cubic nickel monoaluminide [Pm-3m], tensile axis ∥ [211], all other σij = 0
functional: DFT-PBEsol
true tensile stress (at 15% tensile strain): 14.9 GPa
true tensile stress (at 17.5% tensile strain): 15.9 GPa
true tensile stress (at 20% tensile strain): 16.3 GPa
true tensile stress (at 22.5% tensile strain): 15.9 GPa

regular Si–Si bond near the Si(001)/Si4O5N2 interface, depth 1.0 Å in Si (interface 1), 1 O + 3 Si coordination
functional: HISS
remark: one site in one model; shallow levels aren't counted
stable charge across the gap of Si: 0.00 e

single Cu adatom on the Ru(0001) surface whose outermost layer is one-quarter Ga
functional: r2SCAN+rVV10
remark: not checked against measurements; the slab's magnetism may be an artefact; the added element's arrangement is assumed
hopping diffusion barrier in the easiest direction: 0.323 eV

non-crystalline In–Ga–Zn oxide with [In]:[Ga]:[Zn] = 1:1:4, O atom (bonded to 1 In, 1 Ga and 2 Zn at 1.82 to 2.53 Å), non-defective cell, melt-quench realization 4
functional: r2SCAN with semicore states
remark: such values missed their lab check; a learned potential made the glass
quadrupole coupling C_Q of ¹⁷O: -3.57 MHz

orthorhombic HfBi2 [Pnnm], at the r2SCAN equilibrium geometry, lattice constants ordered c < a < b
functional: PBEsol + Boltzmann transport with a constant mean free path
remark: the same calculation in r2SCAN missed its lab check; without dispersion, so weakly bound layers or chains may lie too far apart; the mean Hall coefficient's sign depends on the scattering that is assumed; so anisotropic that a polycrystal's value can lie far from the mean
ordinary weak-field Hall coefficient at 295 K (negative if electron-like) (field along a): 25.0 ×10⁻¹⁰ m³/C
ordinary weak-field Hall coefficient at 295 K (negative if electron-like) (field along b): 6.87 ×10⁻¹⁰ m³/C
ordinary weak-field Hall coefficient at 295 K (negative if electron-like) (field along c): -0.382 ×10⁻¹⁰ m³/C
ordinary weak-field Hall coefficient at 295 K (negative if electron-like) (averaged over directions): 10.5 ×10⁻¹⁰ m³/C

the reaction Rh(MeCp)(chd)(g) + 12 NH3(g) → Rh(s) + 12 HCN(g) + 39/2 H2(g), chd: 1,3-cyclohexadiene
functional: rev-vdW-DF2
remark: this method missed its lab check, putting depositions too far uphill
electronic reaction energy: 25.45 eV
reaction free energy with each gas at 1 bar (200 °C): 9.01 eV
reaction free energy with each gas at 1 bar (300 °C): 6.52 eV
reaction free energy with each gas at 1 bar (400 °C): 3.98 eV

β-Si3N4(0001) slab capped with 6.0 NH2/nm² and 6.0 NH/nm², etch step (*N)2HfF2 + HF(g) + H2O(g) → (*N)HfF3 + *NH + H2O(g) (HF breaking the Hf-N back bond, with H2O as the proton's relay; once the site has reacted with 1 HF; Hf in place of the reacting Si atom; the site also has a dative bond to *NH; the site also has a dative bond to *NH2), simulation box with 1.50 nm² in-plane area
functional: r2SCAN+rVV10
highest occupied level of the slab (before the step, relative to vacuum): -4.73 eV
lowest unoccupied level of the slab (before the step, relative to vacuum): -0.75 eV

bare (10-10) surface of wurtzite ZnO, reaction Zn(hfac)* + Hhfac(g) → Zn(hfac)2* + H* (on O) at a top Zn atom (originally bonded to 3 O), periodic surface cell, 1.34 nm² in area
functional: ωB97M-V//r2SCAN+rVV10
remark: not checked against measurements; a state may be metastable; crowded by its periodic images
reaction energy of the ligand's uptake: -1.85 eV

substitutional S at the Al site 4.4 Å below the Al/Ir-terminated IrAl(110) surface
functional: BEEF-vdW on rescaled rev-vdW-DF2 geometries
remark: the same calculation in rev-vdW-DF2 missed its lab check on pure metals
substitution energy (S taken from gaseous H2S minus H2, Al returned to solid Al): 4.38 eV

amorphous In-Ga-Zn oxide (In:Ga:Zn = 1:3:6), Ga atom (bonded to 4 O at 1.84 to 1.90 Å), defect-free, quenched sample 3
functional: DFT (r2SCAN)
remark: such values missed their lab check; a learned potential made the glass
quadrupole coupling C_Q of ⁷¹Ga: 7.4 MHz
field-gradient asymmetry η: 0.54

B-for-Si substitution at the (131) twin interface in TiSi2 with the C54 structure, substituting on the most compressed Si site, one solute atom per 0.73 nm², with a the shortest axis and c the longest
functional: DFT (r2SCAN)
remark: not checked against measurements; the solute relaxes over 1 Å off that site
segregation energy from a substitutional site in bulk TiSi2 (negative if bound): -0.80 eV

corundum (aluminum oxide), Ru_Al center, net magnetization 2 μB (q = -3), 1 μB (q = -4), metastable geometry for q = -3
functional: DFT (r2SCAN)
remark: one charge is never the lowest (negative U); an unsure charge correction
mass-weighted displacement ΔQ between the charge states (-3/-4): 9.26 amu^½ Å
largest displacement of an atom between the charge states (-3/-4): 1.20 Å

4H-silicon carbide [P6_3mc], Be_Si center, Si(h) site, total magnetization 1 μ_B (q = -1) and 0 μ_B (q = -2)
functional: DFT (r2SCAN)
remark: such barriers missed their lab check, and real ones can be far lower
classical capture barrier from the configuration-coordinate curves (electron capture at charge -1): 0.47 eV

gas-phase dissociation SiH3(iBu) → SiH2(iBu) + H
functional: B2GP-PLYP-D3(BJ)//ωB97X-D3(BJ)
remark: not checked against measurements
bond dissociation energy at 0 K: 3.83 eV

a-InGaZnO4 cooled at a rate of 3 × 10¹² K/s, Zn atom (bonded to 4 O; 3.79 Å from the defect) at an O vacancy (charge +2; the missing O was bonded to 3 Ga; nearest metals Ga at 1.7 Å, Ga at 2.1 Å, Ga at 2.7 Å, Ga at 2.7 Å and In at 3.3 Å)
functional: DFT (r2SCAN)
remark: such values missed their lab check; a learned potential made the glass; includes a lasting rearrangement of the glass
quadrupole coupling C_Q of ⁶⁷Zn: 14.1 MHz
field-gradient asymmetry η: 0.58

a 2-atom Ta cluster on bare AlN(10-10), lowest flat-lying form
functional: r2SCAN+rVV10
shortest Ta-Ta distance within the cluster: 2.42 Å
shortest distance to a surface N atom: 1.96 Å
net Bader charge on the cluster: 0.54 e
net Hirshfeld spin moment on the cluster: 0.1 μB
adhesion energy against the free cluster frozen in this shape (positive if bound): 6.81 eV

ZrO2 with the monoclinic P21/c structure and 6.25% cationic substitution by Si, σ = 0, single SQS configuration, Zr30Si2O64
functional: r2SCAN+rVV10
effective coordination number of Si: 4.0
mean bond length of Si: 1.667 Å
effective coordination number of Zr: 6.5
mean bond length of Zr: 2.132 Å
effective coordination number of O: 3.1
mean bond length of O: 2.077 Å

non-crystalline In–Ga–Zn oxide with [In]:[Ga]:[Zn] = 2:2:1, O atom (bonded to 2 In, 1 Ga and 1 Zn at 1.86 to 2.23 Å), non-defective cell, melt-quench realization 1
functional: DFT (r2SCAN)
remark: such values missed their lab check; a learned potential made the glass
quadrupole coupling C_Q of ¹⁷O: 0.99 MHz
field-gradient asymmetry η: 0.72

interstitial N2 in a-InGaZnO with In:Ga:Zn = 2:1:1, site beside a cavity, molecular N2 when q = 0, metal-bonded through only one N, N–Zn bond length 2.40 Å, n-type limit with EF at the CBM, vs. N2 gas
functional: HSE06 (relaxed in HSE06)
remark: a learned potential made the glass; not checked against measurements; without dispersion; one site in one model
formation energy (charge 0): 1.64 eV

periodic stack of TiO2 and SnO2 (110) layers sharing one rutile lattice, fully relaxed P2/m cell, repeat of 2 + 1 cation layers, referred to ideal rutile axes, a no longer than b
functional: DFT-PBEsol
remark: not checked against measurements; the rutile cell can't hold a distortion that may lower it
lattice constant a: 4.677 Å
lattice constant b: 4.687 Å
lattice constant c: 3.034 Å
volume per formula unit: 33.25 Å³
largest deviation of a cell angle from 90°: 1.2 degrees

TaN(001)/amorphous HfO2/TaN(001), Ta atom (bonded to 5 N at 2.13 to 2.26 Å; in the electrode's outer plane) in a stack
functional: r2SCAN ΔSCF
remark: atoms' shifts narrowly missed their lab check; one small model of the interface
difference of the Ta 4f binding energy from that of gaseous TaF5 (the solid's counted from the Fermi level, and the gas's from the vacuum level): -11.97 eV
core-level Ta 4f binding-energy shift (relative to the mean line inside the electrode): -0.21 eV

rutile TiO2 with 2 Ti replaced by Al and 1 oxygen vacancy in a supercell of 8 formula units, lowest-energy configuration found, (110) film under 0% biaxial strain, space group Cm, ideal rutile axes with a ≤ b
functional: PBEsol on r2SCAN+rVV10 geometries
remark: this method missed its lab check
optical permittivity along a: 5.57
optical permittivity along b: 5.57
optical permittivity along c: 6.51

isolated system of one neutral gallium atom and one neutral technetium atom, lowest state found, E_int/Vnn, with Vnn the nuclear repulsion energy
functional: scalar-relativistic r2SCAN
remark: not checked against measurements; r2SCAN's free Tc atom has a configuration that isn't the lowest in CCSD(T)
screening function (1 Å apart): 0.00736
screening function (1.1 Å apart): 0.00516
screening function (1.2 Å apart): 0.00362
screening function (1.3 Å apart): 0.00252
screening function (1.4 Å apart): 0.00170
screening function (1.5 Å apart): 0.00112

methylated amorphous SiO2 with 2.8 Si-CH3/nm² and 1.4 OH/nm² (model of SiOCH), tris(acetylacetonato)ruthenium adsorbed on a full inhibitor layer of bis(dimethylamino)dimethylsilane (bound by SiMe2(NMe2)2 + H* → SiC4H12N* + C2H7N; 0.7 per nm²), 1.45 nm² periodic slab, gas held at 10 Pa
functional: transition-state theory on HSE06-D3(BJ)//r2SCAN+rVV10
remark: not checked against measurements; crowded by its periodic images; one patch of a glass that a learned potential made; the slab may have a lower form; with estimated vibrations
log10 of the equilibrium fractional coverage by the intact molecule, ignoring reactions (250 °C): -5.1

TaF3Cl⁺ + Cl dissociation pathway of isolated TaF3Cl2⁺
functional: ωB97M-V//ωB97X-D3(BJ)
remark: not checked against measurements
dissociation energy at 0 K: 0.70 eV

antipolar o-HfO2 (Pbca) doped with 3.12 cat.% V and with N on 1.56% of the anion sites, σ = 0, single SQS configuration, Hf31VO63N
functional: DFT (r2SCAN)
remark: not checked against measurements
energy relative to the polar Pca21 phase: -11.1 meV per formula unit

the reaction AlH3* → AlH2* + H* on Al/Rh-terminated RhAl(110)
functional: RPBE//rev-vdW-DF2
remark: this method puts whole depositions too far uphill
reaction energy (each species adsorbed separately): -0.09 eV

amorphous In-Zn mixed oxide with a molar In-to-Zn ratio of 1:3, O atom (bonded to 1 In and 3 Zn; 3.06 Å from the defect) at an O vacancy holding one H (charge -1; as H on metal; the missing O was bonded to 1 In and 3 Zn; nearest metals In at 1.4 Å, Zn at 1.8 Å, Zn at 2.1 Å, Zn at 2.7 Å and Zn at 3.3 Å)
functional: DFT (r2SCAN)
remark: not checked against measurements; a learned potential made the glass; it may ionize in a larger cell; metals trap two of the electrons, and in HSE06 such forms are almost never as stable as charge +1; without the cell's charged background, about 0.2 eV higher per unit of positive charge; with the core hole its sign may differ
initial-state O 1s binding-energy shift (relative to its element's mean in the defect-free film): 0.41 eV
initial-state O 1s binding-energy shift (relative to the same atom without the defect): -0.03 eV

the gas-phase ion-pair formation e⁻ + Sc(SiH3)3 → Sc(SiH3)2⁺ (rearranged) + SiH3⁻ + e⁻
functional: B2GP-PLYP-D3(BJ)//ωB97X-D3(BJ)
remark: not checked against measurements
thermochemical threshold energy at 0 K: 7.24 eV

MeCHO adsorbed on amorphous HfO2 with 6.7 OH per nm², coverage 0.84 per nm², intact
functional: r2SCAN+rVV10
remark: one small patch, and a learned potential made the glass; a bond of the surface opens
shortest bond from adsorbate O to surface Hf: 2.14 Å
shortest bond from adsorbate C to surface O: 1.45 Å
largest change in C-O bond length on adsorption: 0.186 Å
largest change in C-H bond length on adsorption: -0.017 Å
largest change in C-C bond length on adsorption: 0.009 Å

SiMe3Cl adsorbed on hydroxylated β-Ga2O3(010), with 5.8 terminal OH and 5.8 bridging OH per nm², intact molecule, surface coverage 0.73 nm^-2
functional: RPBE-D3//r2SCAN+rVV10
remark: not checked against measurements; at best metastable, as a reacted form is lower in r2SCAN+rVV10
adsorption energy (negative if bound): -0.59 eV

OH-terminated amorphous Ta2O5 (4.7 OH nm⁻²), MoO2Cl2 adsorbed on a full inhibitor layer of butylphosphonic acid (bound by BuPO3H2 + OH* → PC4H10O3* + H2O; 4.7 per nm²), less one molecule per cell,, 1.27 nm² of surface per supercell
functional: transition-state theory on r2SCAN+rVV10
remark: not checked against measurements; one patch of a glass that a learned potential made; the reference layer relaxed to a lower form; the slab has a lower form; with estimated vibrations
Arrhenius activation energy of molecular desorption (400 °C): 1.20 eV
log10 of the prefactor of molecular desorption in s⁻¹ (400 °C): 17.9
log10 of the rate constant of molecular desorption in s⁻¹ (250 °C): 6.2
log10 of the rate constant of molecular desorption in s⁻¹ (400 °C): 8.9
log10 of the rate constant of molecular desorption in s⁻¹ (550 °C): 10.5